formula	space group	theory	result
Ba5Ag2Bi	I4/mcm, No. 140	DFT (r2SCAN)	(ρλ)_max (worst transport axis) 106 ×10⁻¹⁶ Ω m²; spin polarization of the current -7 %
Na4HgTl3	P-4m2	DFT (r2SCAN)	(ρλ)_max (worst transport axis) 46.8 ×10⁻¹⁶ Ω m²
Hf4Cu2AsP	Pm, No. 6	DFT (r2SCAN)	(ρλ)_max (worst transport axis) 37.5 ×10⁻¹⁶ Ω m²
Mg3PdIn	C2/m	DFT (r2SCAN)	(ρλ)_max (worst transport axis) 25.9 ×10⁻¹⁶ Ω m²
Mg3ZnGa	C2/m, No. 12	DFT (r2SCAN)	(ρλ)_max (worst transport axis) 16.9 ×10⁻¹⁶ Ω m²
Mo3Cr3Ga2	Pmm2	DFT (r2SCAN)	(ρλ)_max (worst transport axis) 29.3 ×10⁻¹⁶ Ω m²; spin polarization of the current 10 %
Mg3RuRh2Sn3	P-62m, No. 189	DFT (r2SCAN)	(ρλ)_max (worst transport axis) 17.5 ×10⁻¹⁶ Ω m²
Zr6Sb2P	P-62m	DFT (r2SCAN)	(ρλ)_max (worst transport axis) 26.0 ×10⁻¹⁶ Ω m²
Sr3IrZn	Pmmn, No. 59	DFT (r2SCAN)	(ρλ)_max (worst transport axis) 34.2 ×10⁻¹⁶ Ω m²
MgRhZn2	I4/mmm, No. 139	DFT (r2SCAN)	(ρλ)_max (worst transport axis) 11.1 ×10⁻¹⁶ Ω m²
MnPd6Au2	P-1, No. 2	DFT (r2SCAN)	(ρλ)_max (worst transport axis) 15.7 ×10⁻¹⁶ Ω m²
Mg2In9Sn	P4/mmm	DFT (r2SCAN)	(ρλ)_max (worst transport axis) 12.5 ×10⁻¹⁶ Ω m²
Sc2IrGa2	P4/mbm, No. 127	DFT (r2SCAN)	(ρλ)_max (worst transport axis) 42.2 ×10⁻¹⁶ Ω m²
Mg2In6Sn	C2/m, No. 12	DFT (r2SCAN)	(ρλ)_max (worst transport axis) 14.7 ×10⁻¹⁶ Ω m²
BaAu3Ga2	Cmcm, No. 63	DFT (r2SCAN)	(ρλ)_max (worst transport axis) 31.2 ×10⁻¹⁶ Ω m²
Sc8Ga2Bi	C2/m, No. 12	DFT (r2SCAN)	(ρλ)_max (worst transport axis) 69.3 ×10⁻¹⁶ Ω m²
La3MgSn12	P4/mmm, No. 123	DFT (r2SCAN)	(ρλ)_max (worst transport axis) 13.8 ×10⁻¹⁶ Ω m²
Y6CrBi2	P-62m	r²SCAN+rVV10	(ρλ)_max (worst transport axis) 75.9 ×10⁻¹⁶ Ω m²; spin polarization of the current 48 %
Hf3Zn2Al	P4/mmm	DFT (r2SCAN)	(ρλ)_max (worst transport axis) 41.4 ×10⁻¹⁶ Ω m²
Y8ZnTe4Se3	R-3m, No. 166	r²SCAN+rVV10	(ρλ)_max (worst transport axis) 40.7 ×10⁻¹⁶ Ω m²
BaPd3As2	C2/m	DFT (r2SCAN)	(ρλ)_max (worst transport axis) 33.4 ×10⁻¹⁶ Ω m²
Ti2Ni3Zn	P4/mmm, No. 123	DFT (r2SCAN)	(ρλ)_max (worst transport axis) 11.3 ×10⁻¹⁶ Ω m²
Y4Pd3Pt	Pm	DFT (r2SCAN)	(ρλ)_max (worst transport axis) 23.5 ×10⁻¹⁶ Ω m²
La6IrGa2	Amm2, No. 38	DFT (r2SCAN)	(ρλ)_max (worst transport axis) 37.9 ×10⁻¹⁶ Ω m²
La3YRu2	C2/m, No. 12	DFT (r2SCAN)	(ρλ)_max (worst transport axis) 43.3 ×10⁻¹⁶ Ω m²
Ca4Pd3	C2/m, No. 12	DFT (r2SCAN)	(ρλ)_max (worst transport axis) 26.4 ×10⁻¹⁶ Ω m²
Mo3Se4	R-3	DFT (r2SCAN)	(ρλ)_max (worst transport axis) 133 ×10⁻¹⁶ Ω m²
Sr2MgPd4Al3	P-4m2, No. 115	DFT (r2SCAN)	(ρλ)_max (worst transport axis) 22.6 ×10⁻¹⁶ Ω m²
hcp Tm	-	DFT (r2SCAN)	(ρλ)_max (worst transport axis) 19.5 ×10⁻¹⁶ Ω m²; spin polarization of the current 3 %
Ba3Pd3Ge	Cmcm	DFT (r2SCAN)	(ρλ)_max (worst transport axis) 50.0 ×10⁻¹⁶ Ω m²
La2PdCu2	C2/m, No. 12	DFT (r2SCAN)	(ρλ)_max (worst transport axis) 31.1 ×10⁻¹⁶ Ω m²
Sc8Se3S4	C2/m	DFT (r2SCAN)	(ρλ)_max (worst transport axis) 32.7 ×10⁻¹⁶ Ω m²